Computed values

At the r²SCAN+D3(BJ) level, PtSSe (Cm) shows a mean interatomic distance between selenium and its 3 nearest neighbouring atoms of 2.501 Å. According to PBEsol+DMFT, a (110)-oriented surface of MgRuIrSn (F-43m) (4.4 Å film) has a largest screened d-shell local moment in the paramagnetic phase of 0.402 Bohr magnetons, a largest instantaneous d-shell moment m_inst of 1.535 Bohr magnetons and a mass enhancement m*/m of 1.277. At the PET-OMat-S (machine-learned potential) level, Sc7Sn2Te2 (Imm2) shows a cell volume per atom of 24.3 A^3/atom. At the DFT (r2SCAN) level, a (110)-oriented slab of CaMgY2 (about 8 Å thick (on the ordered crystal's own axes), with Ba for the outermost Ca) shows a DOS within ~0.2 eV of EF of 1.520 states/eV per atom. According to DFT (r2SCAN), the Pb(In) defect in Pd6InSb (P-6m2) (1 in 6) has a substitution energy of 0.92 eV. At the DFT (PBEsol) level, Ca2MgTeS2 (Immm) shows a hole effective mass (harmonic mean over directions) of 0.395 mₑ, an optical transition energy (median) of 5.401 eV, a G_VRH of 33.46 GPa, a modulus of elasticity (Hill average) of 83.60 GPa, a highest Γ-point phonon frequency of the simulation cell of 236.3 1/cm and a VRH Poisson's ratio of 0.249. According to HISS, the neutral v(Ti) defect (site 2 of 2) in Ti4AgAl5 (P4/mmm) (40-atom cell) has a DOS within ~0.4 eV of EF of 0.376 states/eV per atom. According to hybrid DFT (HSE06), a neutral Mo vacancy (next to 10 Mo and 4 Ta) in Ta2Mo5 (R-3m) (28-atom cell, Ta-rich) (remark: doubtful: it includes the strain energy of another functional's geometry) has a formation energy E_f of 4.03 eV.